{"compound": "TiNb3Co4", "space_group": "P4/mmm", "system": "+2% biaxial strain in the (001) plane", "method": "DFT (LDA)", "DOS near EF (about ±0.2 eV) [states/eV per atom]": 1.630, "largest single-site spin moment (m_max) [μB]": 0.007}
{"compound": "Co2Cu2Al", "space_group": "I4/mmm", "method": "SCAN", "DOS near EF (about ±0.2 eV) [states/eV per atom]": 0.265, "spin polarization ratio near the Fermi energy [%]": 18.60, "largest single-site spin moment (m_max) [μB]": 1.498}
{"compound": "Ru", "space_group": "Fm-3m", "method": "WC", "DOS near EF (about ±0.2 eV) [states/eV per atom]": 1.052, "average Fermi velocity [10⁵ m/s]": 6.948}
{"compound": "hcp Pt", "space_group": "P63/mmc", "method": "AM05", "remark": "doubtful", "DOS near EF (about ±0.2 eV) [states/eV per atom]": 1.865}
{"compound": "CsCl-type GaCo", "system": "-1.6% uniaxial strain along [111]", "method": "DFT-PBEsol", "DOS near EF (about ±0.2 eV) [states/eV per atom]": 0.605, "average Fermi velocity [10⁵ m/s]": 2.604, "strain energy [meV atom⁻¹]": 2.828, "tension-positive uniaxial stress [GPa]": -4.958}
{"compound": "Cd3PSb", "space_group": "Pmm2", "method": "MS2", "DOS near EF (about ±0.2 eV) [states/eV per atom]": 0.170}
{"compound": "CuPt-type GaAs₀.₅Sb₀.₅", "system": "+3% uniaxial strain along [0001]", "method": "DFT-r2SCAN", "remark": "doubtful", "DOS near EF (about ±0.2 eV) [states/eV per atom]": 0.013}
{"compound": "orthorhombic MoNbO₅", "space_group": "Amm2, no. 38", "method": "RPBE", "DOS near EF (about ±0.2 eV) [states/eV per atom]": 0.244, "spin polarization ratio near the Fermi energy [%]": 21.59, "largest single-site spin moment (m_max) [μB]": 0.551}
{"compound": "orthorhombic PbAgPt", "space_group": "Imma, no. 74", "system": "+1.5% shear strain between [010] and [100]", "method": "DFT (LDA)", "DOS near EF (about ±0.2 eV) [states/eV per atom]": 0.645, "strain energy [meV atom⁻¹]": 0.253, "shear stress σs [GPa]": 0.282}
{"compound": "NbV2Si6", "space_group": "C222", "method": "r²SCAN+rVV10", "DOS near EF (about ±0.2 eV) [states/eV per atom]": 0.482}
{"compound": "cubic SnNiAg₂", "space_group": "F-43m, no. 216", "system": "on the lattice of Cu2NiSn", "method": "PW91", "DOS near EF (about ±0.2 eV) [states/eV per atom]": 0.318, "average Fermi velocity [10⁵ m/s]": 10.13, "largest single-site spin moment (m_max) [μB]": 0.000}
{"compound": "orthorhombic Zr₂NbInH₆", "space_group": "Amm2, no. 38", "system": "at 1.5 GPa", "method": "optB88-vdW", "DOS near EF (about ±0.2 eV) [states/eV per atom]": 0.422}
{"compound": "orthorhombic TaSi₂C₃", "space_group": "Imm2, no. 44", "system": "+2% biaxial strain in the (001) plane", "method": "optB88-vdW", "DOS near EF (about ±0.2 eV) [states/eV per atom]": 0.228}
{"compound": "orthorhombic Al₃CuCoRu", "space_group": "Amm2, no. 38", "system": "+2.4% uniaxial strain along [100], other dimensions held", "method": "DFT-PBE", "DOS near EF (about ±0.2 eV) [states/eV per atom]": 0.454, "spin polarization ratio near the Fermi energy [%]": -11.28, "largest single-site spin moment (m_max) [μB]": 0.526, "strain energy [meV atom⁻¹]": 4.892, "tension-positive uniaxial stress [GPa]": 5.345}
{"compound": "tetragonal dimanganese arsenide", "space_group": "P4/nmm, no. 129", "system": "spins ferromagnetic", "method": "DFT-PBE", "DOS near EF (about ±0.2 eV) [states/eV per atom]": 0.557, "spin polarization ratio near the Fermi energy [%]": -34.48, "largest single-site spin moment (m_max) [μB]": 2.830, "measured": "Mn2As (Cu2Sb (C38) type, P4/nmm): ordered moment = 3.5 μB (for Mn, 298 K, B site, neutron diffraction)"}
{"compound": "hexagonal Zr₃O", "space_group": "P6₃22, no. 182", "system": "-1.5% uniaxial strain along [11-20]", "method": "DFT-r2SCAN", "DOS near EF (about ±0.2 eV) [states/eV per atom]": 0.616}
{"compound": "monoclinic SnIn₄", "space_group": "C2/m, no. 12", "system": "+1.5% biaxial strain in the (001) plane, other dimensions held", "method": "DFT-PBE", "DOS near EF (about ±0.2 eV) [states/eV per atom]": 0.477, "mean in-plane stress (negative in compression) [GPa]": 1.240}
{"compound": "HFeS2", "space_group": "Cmcm", "system": "at 12 GPa", "method": "DFT (LDA)", "remark": "doubtful", "DOS near EF (about ±0.2 eV) [states/eV per atom]": 0.677}
{"compound": "cubic RhFe₃N", "space_group": "Pm-3m, no. 221", "method": "DFT-r2SCAN", "DOS near EF (about ±0.2 eV) [states/eV per atom]": 0.654, "spin polarization ratio near the Fermi energy [%]": -77.90, "largest single-site spin moment (m_max) [μB]": 2.913}
{"compound": "rhombohedral Cd₂AsI", "space_group": "R-3m, no. 166", "method": "DFT-PBEsol", "DOS near EF (about ±0.2 eV) [states/eV per atom]": 0.236, "average Fermi velocity [10⁵ m/s]": 6.330}
{"compound": "cubic FeLaS₃", "space_group": "Pm-3m, no. 221", "method": "DFT (LDA)", "DOS near EF (about ±0.2 eV) [states/eV per atom]": 0.831, "spin polarization ratio near the Fermi energy [%]": -71.79, "largest single-site spin moment (m_max) [μB]": 2.097}
{"compound": "hexagonal Ti₃SeS₂", "space_group": "P-6m2, no. 187", "system": "+1% uniaxial strain along [0001], other dimensions held", "method": "rSCAN", "remark": "doubtful", "DOS near EF (about ±0.2 eV) [states/eV per atom]": 0.185}
{"compound": "Ag3CuSn2", "space_group": "Immm", "method": "rSCAN", "DOS near EF (about ±0.2 eV) [states/eV per atom]": 0.315}
{"compound": "trigonal Ti₃S₅Se", "space_group": "P3m1, no. 156", "method": "r²SCAN+D3(BJ)-ATM+SOC", "DOS near EF (about ±0.2 eV) [states/eV per atom]": 0.143}